DFT results

PdCu5 (space group Cmmm, #65), Zn_Pd, dopant: Zn, 25% by PBEsol -> mean density of states in a window of roughly ±0.4 eV centred on EF 0.301 states/eV per atom
Ga5As3Te3 (space group Pmm2, #25), Cd_Ga (next to 3 As and 1 Te), 1-in-15 replacement by HSE12s -> mean density of states in a window of roughly ±0.4 eV centred on EF 0.091 states/eV per atom
Hf2ZrPt3Al3 (space group Amm2, #38) by LDA (VWN) (remark: doubtful: the cells may differ in a second way, such as a distortion that only some of them made, so their differences needn't come from the stated change) -> mean density of states in a window of roughly ±0.4 eV centred on EF 0.607 states/eV per atom
V5S4 (space group I4/m), Ru substituting for V (7-fold site), 6.67% Ru by r²SCAN+D3(BJ) -> mean density of states in a window of roughly ±0.4 eV centred on EF 0.575 states/eV per atom
NbPdSi (space group Pnma, #62) by PBEsol -> mean density of states in a window of roughly ±0.4 eV centred on EF 0.571 states/eV per atom
Zr2TiTe6, free-standing 2D crystal by r²SCAN (remark: doubtful) -> mean density of states in a window of roughly ±0.4 eV centred on EF 0.287 states/eV per atom
Y6Si2PTe3 (space group C2/m, #12), Vac_Te (q = 0) (site 1 of 2), simulation box of 36 atoms by PBEsol -> mean density of states in a window of roughly ±0.4 eV centred on EF 0.338 states/eV per atom
La2Zn3GaGe4 (space group P-4m2, #115), Zn_La (q = 0), simulation box of 30 atoms by rMS-RPBEl -> mean density of states in a window of roughly ±0.4 eV centred on EF 0.304 states/eV per atom